Simulation summary

## InGa5Sb3Bi3 in #25
PET-MAD-S 1.6 (machine-learned potential) results
modulus of rigidity (Hill average): 24.47 GPa
isotropic Young's modulus in the Voigt–Reuss–Hill (VRH) scheme: 61.74 GPa
frequency of the highest optical mode at Γ in the computed cell: 209.5 cm-1
Poisson's ratio (Hill): 0.261
polycrystalline longitudinal sound velocity: 3.442 km/s
transverse acoustic velocity vT in polycrystalline form: 1.957 km/s

## Ti2GaN in R3m
PET-OMat-S (machine-learned potential) results
modulus of rigidity (Hill average): 95.91 GPa
isotropic Young's modulus in the Voigt–Reuss–Hill (VRH) scheme: 236.8 GPa
elastic stiffness constant C11: 274.9 GPa
elastic stiffness constant C12: 69.20 GPa
elastic stiffness constant C13: 97.93 GPa
elastic stiffness constant C33: 257.6 GPa

## AlCa2GeAs in #11
SevenNet-0 (machine-learned potential) results
modulus of rigidity (Hill average): 14.44 GPa
isotropic Young's modulus in the Voigt–Reuss–Hill (VRH) scheme: 39.26 GPa
Poisson's ratio (Hill): 0.359
polycrystalline longitudinal sound velocity: 4.403 km/s
transverse acoustic velocity vT in polycrystalline form: 2.064 km/s
θD from elastic constants: 236.7 K

## In3FeSc3Ge2 in #189
PET-OMat-S (machine-learned potential) results
modulus of rigidity (Hill average): 41.57 GPa
isotropic Young's modulus in the Voigt–Reuss–Hill (VRH) scheme: 106.2 GPa
elastic stiffness constant C11: 131.8 GPa
elastic stiffness constant C12: 49.20 GPa
elastic stiffness constant C13: 62.64 GPa
elastic stiffness constant C33: 102.5 GPa

## Ga2CoMg in #14
SevenNet-l3i5 (machine-learned potential) results
modulus of rigidity (Hill average): 27.86 GPa
isotropic Young's modulus in the Voigt–Reuss–Hill (VRH) scheme: 75.91 GPa
Poisson's ratio (Hill): 0.362
polycrystalline longitudinal sound velocity: 4.632 km/s
transverse acoustic velocity vT in polycrystalline form: 2.152 km/s
θD from elastic constants: 290.2 K

## Ga2Ag7Au2 in #12
PET-MAD-S 1.6 (machine-learned potential) results
modulus of rigidity (Hill average): 20.43 GPa
isotropic Young's modulus in the Voigt–Reuss–Hill (VRH) scheme: 56.71 GPa
Poisson's ratio (Hill): 0.388
polycrystalline longitudinal sound velocity: 3.168 km/s
transverse acoustic velocity vT in polycrystalline form: 1.357 km/s
θD from elastic constants: 175.8 K

## Li2KAs in #59
AM05 results
modulus of rigidity (Hill average): 12.90 GPa
isotropic Young's modulus in the Voigt–Reuss–Hill (VRH) scheme: 31.88 GPa
Poisson's ratio (Hill): 0.235
polycrystalline longitudinal sound velocity: 4.052 km/s
transverse acoustic velocity vT in polycrystalline form: 2.384 km/s
θD from elastic constants: 275.1 K

## Sr3As2 in Immm
PBEsol results
modulus of rigidity (Hill average): 11.00 GPa
isotropic Young's modulus in the Voigt–Reuss–Hill (VRH) scheme: 29.07 GPa
Poisson's ratio (Hill): 0.321
polycrystalline longitudinal sound velocity: 3.444 km/s
transverse acoustic velocity vT in polycrystalline form: 1.768 km/s
θD from elastic constants: 173.9 K

## SnSi4Ge4C in #8
MACE-MPA-0 (machine-learned potential) results
modulus of rigidity (Hill average): 30.51 GPa
isotropic Young's modulus in the Voigt–Reuss–Hill (VRH) scheme: 79.74 GPa
frequency of the highest optical mode at Γ in the computed cell: 544.1 cm-1
mixing energy relative to SnSi8C and SnGe8C in the Cm structure: -10.06 meV per atom
Poisson's ratio (Hill): 0.307
theoretical Vickers hardness (Hv, empirical model): 4.607 GPa

## In4AsPSb2 in #82
PET-OMAD-S (machine-learned potential) results
modulus of rigidity (Hill average): 22.50 GPa
isotropic Young's modulus in the Voigt–Reuss–Hill (VRH) scheme: 58.36 GPa
frequency of the highest optical mode at Γ in the computed cell: 298.5 cm-1
mixing energy relative to In2PSb and In2AsSb in the I-42d structure: 0.573 meV per atom
Poisson's ratio (Hill): 0.297
theoretical Vickers hardness (Hv, empirical model): 3.397 GPa

## Na2InGaS4 in I-4
SevenNet-0 (machine-learned potential) results
remark: doubtful: it relaxed to a cell whose proportions differ from the given one's by over 8%
modulus of rigidity (Hill average): 10.06 GPa
isotropic Young's modulus in the Voigt–Reuss–Hill (VRH) scheme: 27.30 GPa
elastic stiffness constant C11: 54.88 GPa
elastic stiffness constant C12: 27.12 GPa
elastic stiffness constant C13: 29.09 GPa
elastic stiffness constant C33: 29.48 GPa

## InAl2Co3Ir3Hf3 in #44
SevenNet-0 (machine-learned potential) results
modulus of rigidity (Hill average): 22.88 GPa
isotropic Young's modulus in the Voigt–Reuss–Hill (VRH) scheme: 65.94 GPa
frequency of the highest optical mode at Γ in the computed cell: 248.8 cm-1
mixing energy relative to HfIrCoAl and HfIrCoIn in the F-43m structure: -3.346 meV per atom
Poisson's ratio (Hill): 0.441
polycrystalline longitudinal sound velocity: 4.071 km/s

## NbV5CoRh in Pmm2
PET-OMat-S (machine-learned potential) results
modulus of rigidity (Hill average): 89.80 GPa
isotropic Young's modulus in the Voigt–Reuss–Hill (VRH) scheme: 234.8 GPa
frequency of the highest optical mode at Γ in the computed cell: 350.7 cm-1
mixing energy relative to Nb6CoRh and V6CoRh in the Pm-3 structure: 42.13 meV per atom
Poisson's ratio (Hill): 0.307
polycrystalline longitudinal sound velocity: 6.487 km/s

## NiCoRh4Mo2 in #46
MACE-MPA-0 (machine-learned potential) results
modulus of rigidity (Hill average): 128.7 GPa
isotropic Young's modulus in the Voigt–Reuss–Hill (VRH) scheme: 334.3 GPa
frequency of the highest optical mode at Γ in the computed cell: 239.1 cm-1
mixing energy relative to MoRh2Co and MoRh2Ni in the Amm2 structure: -2.857 meV per atom
Poisson's ratio (Hill): 0.299
polycrystalline longitudinal sound velocity: 6.389 km/s

## PbAt2 in Cmc21
LDA results
modulus of rigidity (Hill average): 8.01 GPa
isotropic Young's modulus in the Voigt–Reuss–Hill (VRH) scheme: 20.83 GPa
Poisson's ratio (Hill): 0.300

## Pt3ZrCa2Ge4 in #115
MACE-MPA-0 (machine-learned potential) results
modulus of rigidity (Hill average): 25.01 GPa
isotropic Young's modulus in the Voigt–Reuss–Hill (VRH) scheme: 68.77 GPa
elastic stiffness constant C11: 108.2 GPa
elastic stiffness constant C12: 71.40 GPa
elastic stiffness constant C13: 85.55 GPa
elastic stiffness constant C33: 142.7 GPa